According to HSE06 hybrid DFT, neutral magnesium on the silver site (site 1 of 3) in Sr2MgAg4Ga3 [P-4m2] (30-site supercell) has a N(E) within ~0.4 eV of E_F of 0.431 states/eV per atom.

At the r2SCAN meta-GGA level, a neutral germanium-site vacancy in Ti2GeN [R-3m] (28-site supercell) shows a N(E) within ~0.4 eV of E_F of 0.608 states/eV per atom.